formula, space group, case, functional, remark, result
Na2MgGeO4, I-4, (100) surface, RPBE, "on (100), nearest to O", "Ea(H₂(g) dissociative adsorption, RPBE) 0.25 eV; DFT-RPBE transition state energy for dissociative chemisorption of H₂ 0.25 eV"
Ru3Ga, C2/m, (001) surface, RPBE, "on (001), nearest to Ru", "Ea(H₂(g) dissociative adsorption, RPBE) 0.66 eV; DFT-RPBE transition state energy for dissociative chemisorption of H₂ 0.66 eV"
ScHf2ZrC2N2, P21/m, (001) surface, RPBE, "on (001), next to N and Zr", "Ea(H₂(g) dissociative adsorption, RPBE) 0.82 eV; DFT-RPBE transition state energy for dissociative chemisorption of H₂ 0.82 eV; RPBE energy of H₂ fragments coadsorbed on neighboring sites 0.67 eV"
Ta₅WCrC₅, Cmmm, (010) facet, RPBE, "on the first side of (010), next to C and Ta", "Ea(H₂(g) dissociative adsorption, RPBE) 0.62 eV; DFT-RPBE transition state energy for dissociative chemisorption of H₂ 0.62 eV; RPBE energy of H₂ fragments coadsorbed on neighboring sites 0.42 eV"
NiIr2Ge6, Immm, (101) surface, RPBE, "on (101), next to Ni", "Ea(H₂(g) dissociative adsorption, RPBE) 0.75 eV; DFT-RPBE transition state energy for dissociative chemisorption of H₂ 0.75 eV"
Ni₂Pt₇, P-31m, (0001) facet, RPBE, "on (0001), next to Pt", "Ea(H₂(g) dissociative adsorption, RPBE) 0.20 eV; DFT-RPBE transition state energy for dissociative chemisorption of H₂ 0.20 eV; RPBE energy of H₂ fragments coadsorbed on neighboring sites -0.21 eV"
ScHf6TaGe16, C2, (130) surface, RPBE, "on the HfTaGe6 side of (130), next to Ta", "Ea(H₂(g) dissociative adsorption, RPBE) 0.03 eV; dissociation barrier of adsorbed H₂ (RPBE) 0.34 eV; DFT-RPBE transition state energy for dissociative chemisorption of H₂ 0.03 eV"
Pd₃PtSb₄, P2/m, (110) facet, RPBE, "on (110), next to Pd and Pt", "Ea(H₂(g) dissociative adsorption, RPBE) 0.73 eV; DFT-RPBE transition state energy for dissociative chemisorption of H₂ 0.73 eV"